First-principles data

- Ag2GaBSe4 [I-4]: DFT (LDA) volume per atom 21.0 Å³ per atom
- AgLiO₆Ta₂ [R3]: r2SCAN+D3(BJ)-ATM volume per atom 11.4 Å³ per atom